According to a mean-field microkinetic model on RPBE//rev-vdW-DF2 (worse than guessing on published processes), thermal ALD of CuAl on Al/Cu-terminated η2-CuAl(001) (axes b < c < a) from [Cu(iPr-amd)]2, then Al(CH3)2Cl, then H2 (doses: 10 Pa for 2 s then 100 Pa for 10 s then 100 Pa for 10 s, with 5 s purges, iPr-amd: N,N'-diisopropylacetamidinate) (remark: this model missed its lab check; growth from the precursor alone may be false; the precursor already loosens a ligand as it lands; the model has no sink for the precursor's carbon, so any that stays limits growth; saturation is unsure, as dense layers rebuild the surface; no growth of CuAl, with solid C favoured; that may be false, as this functional puts deposition too far uphill) has a net growth per cycle (GPC) of Al at 300 °C of 0.10 atoms/nm² and a net growth per cycle (GPC) of Cu at 300 °C of 0.11 atoms/nm².
At the r2SCAN meta-GGA level, Al on Si's site next to Pt on Si's site in diamond cubic Si [Fd-3m] (net spin 1 μB at charge 0 and 0 μB at charge -1) (remark: the spin is unsure; this method missed its lab check) shows an ε(0/−1) − E_v of 0.50 eV and an E_c − ε(0/−1) of 0.27 eV.
According to RPBE, one Pt adatom at the A step of Au(111), the step with a square microfacet has an energy change on moving from the terrace to the foot of the step of -0.850 eV.
According to r2SCAN meta-GGA, a substitutional beryllium atom in Ir (iridium) [Fm-3m] (remark: not checked against measurements) has an E_sol(Be) vs. bulk Be of -0.28 eV.
At the r²SCAN on HSE06 geometries level, phosphorus incorporated on the silicon sublattice in ZrSiO4 (zirconium silicate) [I4_1/amd] (charge 0, spin 1/2, about Cs symmetry, nucleus: O with 1 Si at 1.61 Å and 2 Zr at 2.19 to 2.21 Å, 2.21 Å from the atom with the most spin, mean of 2 alike) (remark: this charge is never the stable one) shows an integrated spin magnetization in the atom's Voronoi volume of 0.031 electrons.
According to LC-ωPBE-D3(BJ)/SMD//B3LYP-D4, H3PO4-mediated Ge–O bond scission in the GeO model cluster Ge(OH)-OGeOH in water (3 additional explicit water molecules, 1 M etchant, associative mechanism) (remark: this method missed its lab check; counts from a minimum that may not be reached; rough, as its top isn't a saddle) has a Gibbs free energy barrier at 25 °C (largest rise from the reactants or any preceding minimum, including off-path minima) of 30.8 kJ/mol and a log10 of the per-bond transition state theory rate in s⁻¹ at 25 °C in 1 M etchant of 7.4.
According to PBEsol ΔSCF on r²SCAN+rVV10 geometries, an O atom (in C5H14NOSn; bonded to H and Sn; donating an H bond to O) of the adsorbed product of the step O-Sn(iPr)(NMe2)2* + H2O → O-Sn(iPr)(NMe2)(OH)* + HNMe2 (earlier: Sn(iPr)(NMe2)3 binds at O-H and loses NMe2 as HNMe2) on a-InGaZnO4 with OH coverage of 6.9 nm⁻² (adsorbed at a surface density of 0.86 × 10¹⁴ per cm²) (remark: not checked against measurements; one small patch, and a learned potential made the glass; the surface is metastable, as it has a lower form; the product may have lower forms) has a shift in O 1s core ionisation energy relative to oxygen attached to 2 H in H2O gas of -4.38 eV.
At the LAK on r²SCAN geometries level, Ta-doped MgZnO2 (Pmc2₁), 6.25% Ta_Zn, 1.3×10²¹ cm⁻³ (ordered alloy, periodic neutral dopants, undoped r2SCAN lattice, site symmetry m, no SOC) (remark: not checked against measurements; another form is close in energy, and other methods may prefer it; its carriers are neither clearly free nor bound) shows a ΔE_VBM (doped minus undoped, host cores aligned) of -0.052 eV, a band-unfolding weight of the VBM state of 79 % and a tantalum character of the valence band edge of 0.1 %.
At the HSE06 ΔSCF on r²SCAN geometries level, germanium incorporated on the zinc sublattice in cubic zinc sulfide (charge +2, atom: S with 1 Ge at 2.26 Å and 3 Zn at 2.46 Å, 2.3 Å from the defect) (remark: such values missed their lab check, which had only other elements) shows a ΔE_B(S 2p) relative to the perfect crystal of 1.66 eV.
At the rev-vdW-DF2 level, the band of the torsion of OH bonded to Hf (one mode per cell) at the reacting site before the step O-H* + O-MoO2Cl* → (O)2MoO2* + HCl (earlier: MoO2Cl2 binds at O-H and loses Cl as HCl) on HfO2(-111) (monoclinic, hydroxylated, terminal OH 2.3/nm², bridging OH 2.3/nm²) (1.3 nm² surface cell) (remark: not checked against measurements; other bonds also changed, which the equation doesn't show) shows an infrared band strength per cell for out-of-plane polarisation of 57 km/mol.
According to binary-encounter-Bethe (BEB) theory on G0W0 levels//ωB97X-D3(BJ), gaseous BMe(NMe2) (name: (dimethylamido)(methyl)boron) (remark: not checked against measurements) has an electron-impact TICS at 8 eV of 0.122 Å², an electron-impact TICS at 10 eV of 0.476 Å², an electron-impact TICS at 12 eV of 1.00 Å², an electron-impact TICS at 15 eV of 2.17 Å², an electron-impact TICS at 20 eV of 5.22 Å² and an electron-impact TICS at 30 eV of 9.66 Å².
At the r2SCAN meta-GGA level, zinc diffusion along the coincidence-site-lattice interface between rhodium (111) and nitrogen-terminated TiN(111) (16:13 coincidence cell, rotation angle 13.9°, TiN strained by -0.4% and -0.4%) (remark: this method missed its lab check; an idealized interface) shows a ΔE_sub of Zn relative to the most stable Zn state there of 0.00 eV and an energy of the Zn_Rh–v_Rh pair above the most favourable Zn configuration there of 0.44 eV.